Calculated properties

Sc₃Te₄Cl (C2/m, No. 12) was studied in r2SCAN+rVV10, where its density equals 4.49 g/cm³, its energy above competing phases equals 56 meV/atom and its cohesive energy equals 4.56 eV/atom. YSiCl₅ (C2/m, No. 12) was studied in r2SCAN+D4, where its volume equals 30.6 Å³ per atom. ZrP (Fm-3m) was studied in r2SCAN meta-GGA, where its density equals 5.48 g/cm³, its energy above competing phases equals 44 meV/atom, its cohesive energy equals 6.05 eV/atom and its states at Fermi level equals 0.45 per eV per atom. When it is measured, the density is 5.43 g/cm³ (α, X-ray). NaZn(CO₃)(OH) (Pc, No. 7) was studied in r2SCAN meta-GGA, where its net magnetic moment equals 0.00 μB per atom. Li₂MgSi (F4̄3m, No. 216) (spin polarization neglected) was studied in r2SCAN meta-GGA, where its density equals 1.72 g/cm³ and its cohesive energy equals 2.65 eV/atom. TiPtAl₃ (I4/mmm, No. 139) was studied in r2SCAN meta-GGA, where its density equals 6.42 g/cm³, its energy above competing phases equals 54 meV/atom, its cohesive energy equals 4.97 eV/atom and its states at Fermi level equals 0.40 per eV per atom. GaSb, doped with 10^18.4 cm⁻³ Be, grown at 450 °C with anion share 0.7 was studied in r2SCAN, where its log10 of the holes per cm³ equals 18.40, its acceptor level equals 0.00997 eV and its supersaturation equals -0.601 eV. Within r2SCAN+rVV10, SnS₂ (P6₃/mmc, No. 194) is found to have a density of 3.92 g/cm³, an energy above competing phases of 26 meV/atom and a cohesive energy of 3.70 eV/atom. In experiments on SnS2 (P-3m1), the cohesive energy is 3.49 eV per atom (heats of formation). In experiments on SnS2 (hexagonal, P-3m1), the density is 4.5 g/cm³.